Calculations on Fe2AlVO6 (Pna21) with r²SCAN+U yield a magnetic moment of 0.00 μB/atom.